(001)-oriented BaZn2O3 surface (Immm, no. 71), terminated by BaO over Zn, from the bulk band edges by HSE06 → ionization energy 3.69 eV
Sr2CoSi2O7 (P-421m), (100) surface, ending in O over Sr, from the bulk band edges by r2SCAN+U → ionization energy 5.91 eV
(101)-oriented MgNiO2 surface (I4_1/amd, no. 141), terminated by MgO over NiO, from the bulk band edges by r2SCAN+U → ionization energy 5.08 eV
BaZnMnF6 (P312), (10-11) surface, ending in F over F and Mn, from the bulk band edges by r2SCAN+U → ionization energy 5.84 eV
(001)-oriented MnGe2F6 surface (C2/c, no. 15), terminated by F over GeF2, from the bulk band edges by r2SCAN+U → ionization energy 6.54 eV
NpI3 (Cmcm), (041) surface, ending in I over I, I, Np and I, from the bulk band edges by r2SCAN+rVV10 → ionization energy 5.72 eV
FeAl2 (Fddd), (111) surface, ending in Al over Al and Fe, from the bulk band edges by HSE06 → ionization energy 4.24 eV
(110)-oriented zincblende BN surface, terminated by half a plane of BN over BN, from the bulk band edges by r²SCAN → ionization energy 6.62 eV
C12H12CdO6 (C2221), (011) surface, ending in H over HO, from the bulk band edges by HSE06 → ionization energy 6.18 eV
HoNbO4 (C2/c), (11-1) surface, ending in O over Ho, from the bulk band edges by r²SCAN (remark: 4f levels left out) → ionization energy 5.96 eV
(100)-oriented trirutile Fe2TeO6 surface, terminated by 3 O over Fe2Te, from the bulk band edges by r2SCAN+U → ionization energy 8.29 eV
(0001)-oriented Ba3MnSn2O9 surface (P-3m1, no. 164), terminated by BaO3 over Mn, from the bulk band edges by r2SCAN+U → ionization energy 5.09 eV
(110)-oriented chalcopyrite MgSiAs2 surface, terminated by As over MgSi, from the bulk band edges by HSE06 → ionization energy 5.51 eV
(11-20)-oriented FeGaF6 surface (R-3, no. 148), terminated by 2 F over F, from the bulk band edges by r2SCAN+U → ionization energy 11.31 eV
(11-1)-oriented Cu2ZnSiTe3S surface (Cm, no. 8), terminated by half a plane of Zn over S, from the bulk band edges by HSE06 → ionization energy 5.62 eV
RbHgSbSe3 (P21/c), (111) surface, ending in RbHgSe over Se, from the bulk band edges by HSE06 → ionization energy 5.11 eV